Crystal; Theory; Remark; Result
interstitial F in amorphous In-Ga-Zn oxide (In:Ga:Zn = 4:2:3); HSE; "a learned potential made the glass; not checked against measurements; a lower hop is often missed; one hop doesn't show how mobile it is"; standard deviation over sites of the lowest single-hop barrier (charge -1, F moves to another place) 0.59 eV
Cl interstitial in amorphous In-Ga-Zn-O (In:Ga:Zn = 1:3:6); HSE; "a learned potential made the glass; not checked against measurements; a lower hop is often missed; one hop doesn't show how mobile it is"; standard deviation over sites of the lowest single-hop barrier (charge -1, Cl moves to another place) 0.28 eV